Simulation summary

Calculations on the monoclinic Ba2Cu2HfSe5 (010) surface (C2/m, no. 12) (top layer Ba2Cu2HfSe5, then Ba2Cu2HfSe5, from the bulk band edges) with r²SCAN+rVV10 yield an EA of 3.7 eV.
With DFT (r2SCAN), we obtain for a randomly substituted solid solution of Ta0.067Si0.933C (F-43m, no. 216) a cell volume per atom of 11 Å3/atom.
With r²SCAN+rVV10, we obtain for orthorhombic Tl2InAlS4 (Pmn21, no. 31) a monolayer IP of 5.49 eV, an electron affinity of the monolayer of 3.12 eV, an out-of-plane distance between a layer's outermost nuclei of 6.42 angstrom, a lattice strain on going from bulk to free-standing monolayer of 0.2 %, an interlayer distance in the bulk crystal of 9.30 angstrom and a shortest interatomic distance between layers of 3.63 angstrom.
Calculations on the orthorhombic BaMgSi (101) surface (Pnma, no. 62) (top layer Ba, then BaSi) with DFT (r2SCAN) yield a displacement of surface barium atoms away from the middle of the slab of 0.16 angstrom.
With hybrid DFT (HSE06), we obtain for triclinic Ra(OH)At·4H2O (P-1, no. 2) a calculated Eg (monolayer) of 4.49 eV.
Calculations on the V_{Ag} defect in tetragonal SrAgSF (P4/nmm, no. 129) with DD-RSH-CAM (remark: The perfect crystal gains by a distortion that a defect or a carrier set off in another calculation, so it is probably unstable at 0 K, and these numbers are for the undistorted form) yield an E(0/-) - E_VBM of 0.05 eV and an E_CBM - E(0/-) of 3.07 eV.
With hybrid DFT (HSE06), we obtain for the Ge_{Y}-Ge_{Y} complex in cubic Y2O3 a metastable E(2+/+) - E_VBM of 3.84 eV, a metastable E_CBM - E(2+/+) of 1.82 eV, a metastable E(+/0) - E_VBM of 2.80 eV, a metastable E_CBM - E(+/0) of 2.86 eV, a metastable E(0/-) - E_VBM of 4.59 eV and a metastable E_CBM - E(0/-) of 1.07 eV.
With hybrid DFT (HSE06), we obtain for C on B's site in BN (F-43m) a μ_spin(q = +1) of 0 μB and a μ_spin(q = -1) of 0 μB.
Calculations on the Ti_{Hf}-F_{O} complex in monoclinic HfO2 with DFT (r2SCAN) yield a lowest energy found at a separation of 4.87 Å relative to the nearest-neighbor pair (charge state +1) of 0.06 eV and a lowest energy found at a separation of 4.98 Å relative to the nearest-neighbor pair (charge state +1) of 0.10 eV.
With DFT (r2SCAN), we obtain for the orthorhombic Zr2Cr4Si5 (101) surface (Ibam, no. 72) (top layer Si, then Zr and Si) an E_surf of 1.8 J/m².
With r²SCAN with HSE06 band edges, we obtain for S on Zn's site in Zn3BeS4 (I-42m) (site 4d at 0 0.5 0.25) a zero-phonon transition energy for hole capture by the q = -1 defect of 2.16 eV, a relaxation energy for hole capture in charge state -1 of 0.99 eV, a ⟨ħω⟩ (h⁺ capture, initial q = -1) of 23 meV, a lower bound on the Huang–Rhys factor S for hole capture in charge state -1 of 42.3, a classical NMP hole-capture barrier (initial charge state -1) of 0.35 eV and a PL band maximum ħω_max for radiative capture of a VBM hole in charge state -1 of 1.17 eV.
Calculations on a random alloy of GaP0.364As0.636 (F-43m) with DFT (r2SCAN) yield an average first-neighbour Ga–P interatomic distance of 2.38 angstrom and an average first-neighbour Ga–As interatomic distance of 2.44 angstrom.
With r²SCAN+rVV10, we obtain for the neutral V_{Se} defect in trigonal Zn2TeSe (P3m1, no. 156) (Se-rich) an unrelaxed formation energy E_f of 4.62 eV and a total magnetic moment change ΔM of 0.0 μB.
With r²SCAN+rVV10 with HSE06 band edges, we obtain for the N_{Se} defect in tetragonal Ag2GaAlSe4 (I-4, no. 82) (in the growth environment that most promotes this defect) (remark: further charges may be stable) an E_form at the VBM (q = +1) of 3.70 eV and an E_form at the VBM (q = -1) of 3.38 eV.
With hybrid DFT (HSE06), we obtain for the Li_{Ca} defect in monoclinic Ca2B6O11 (P21/c, no. 14) (4e Wyckoff site, (x, y, z) = (0.42, 0.16, 0.64)) (remark: further charges may be stable) an E(0/-) - E_VBM of 0.77 eV and an E_CBM - E(0/-) of 6.75 eV.
With r²SCAN+U, we obtain for the rhombohedral CaCo(CO3)2 (0001) surface (R-3, no. 148) (top layer a half layer of Co, then CO3) a position of filled surface states above the valence band edge of 0.23 eV, an E_CBM − ESS (lowest unoccupied surface state) of 0.35 eV and an average surface stress (fxx + fyy)/2 (positive in tension) of 0.0 N/m.
Calculations on the orthorhombic HoPdGa (001) surface (Pnma, no. 62) (top layer Ga, then Pd) with DFT (r2SCAN) yield an E_surf of 1.6 J/m².
Calculations on the dilute limit of Cu doping in cementite-type Cr3C with DFT (r2SCAN) (remark: it replaces Cr) yield a solution energy E_sol at solute saturation of 0.96 eV and a solute-induced volume change of 2.9 Å³ per solute atom.
Calculations on the V_{Ag} defect in monoclinic Ag2HgSnTe2S2 (C2, no. 5) with hybrid DFT (HSE06) yield an E(0/-) - E_VBM of 0.12 eV and an E_CBM - E(0/-) of 0.53 eV.
With r²SCAN with HSE06 band edges, we obtain for the Cu_{Ge} defect in wurtzite-stannite Cu2CdGeS4 (remark: further charges may be stable) a number of unpaired electrons in the 0 charge state of 1, a number of unpaired electrons in the -1 charge state of 2 and a number of unpaired electrons in the -2 charge state of 1.
Calculations on the (0001) surface of In6MoO12 (R-3) (ending in 3 O over 3 O and 3 In, from the bulk band edges) with DFT (r2SCAN) yield an ionization potential of 7.3 eV.
With hybrid DFT (HSE06), we obtain for the orthorhombic MgCdTe2 (110) surface (Pmc21, no. 26) (top layer MgCdTe2, then MgCdTe2, from the bulk band edges) an ionization potential of 6.1 eV.
With DFT (r2SCAN), we obtain for La-vacancy-assisted migration of La-site Ge in hexagonal La2O3 (charge state -2) (remark: The lowest form's or the saddle's largest moves, in the smaller cell and then in HSE06, add up to over 0.8 Å, so HSE06's value is less sure; this method missed its lab check) a diffusion barrier in the (0 0 1) plane of 2.04 eV.
With r²SCAN+U, we obtain for the monoclinic K3FeO3 (001) surface (C2/m, no. 12) (top layer a half layer of K, then K) (remark: The ionisation energy lies outside the usual range, so it may be wrong) an E_surf of 0.5 J/m².
Calculations on the Ge_{Al}-F_{O} complex in α-Al2O3 (R-3c, no. 167) with PBE0 (remark: some electrons of F_O–Ge_Al(-3) may be the host's own) yield a binding energy of the complex (positive means attraction) for F_{O}^{-} + Ge_{Al}^{2-} ⇌ (F_{O}-Ge_{Al})^{3-} of 2.14 eV.
Calculations on the hexagonal LaInO3 (10-10) surface (P63cm, no. 185) (top layer O, then LaInO, O and LaInO3) with DFT (r2SCAN) yield an E_surf of 0.9 J/m².
With r²SCAN with HSE06 band edges, we obtain for the Cr_{Bi} defect in monoclinic YBiO4 (P2/c, no. 13) (remark: further charges may be stable) a number of unpaired electrons in the +1 charge state of 0.00 and a number of unpaired electrons in the 0 charge state of 1.
With DFT (r2SCAN), we obtain for the (01-1) surface of BaS2O7 (P-1) (ending in O over S and 2 O) a position of filled surface states above the valence band edge of 0.87 eV and an average surface stress (fxx + fyy)/2 (positive in tension) of 0.2 N/m.
With DFT (r2SCAN), we obtain for a randomly substituted solid solution of CoSnTa (I4/mcm, no. 140) a cell volume per atom of 16 Å3/atom.
Calculations on the F_{O} defect in tetragonal SrTiO3 (Wyckoff site 8h, x = 0.23, y = 0.73, z = 0) with hybrid DFT (HSE06) (remark: further charges may be stable; By its imaginary polar vibration the perfect crystal would distort at 0 K, and these numbers are for the undistorted form) yield an E(+/0) - E_VBM of 3.39 eV and an E_CBM - E(+/0) of 0.00 eV.
Calculations on the (001) surface of BeZnGe2As4 (I-4) (ending in half a plane of As over ZnGe, from the bulk band edges) with hybrid DFT (HSE06) yield an EA of 4.0 eV.
Calculations on a randomly substituted solid solution of Gd0.25Lu1.75O3 (Ia-3, no. 206) with DFT (r2SCAN) yield a mean magnitude of ms(Gd) inside atomic spheres of 6.84 μB.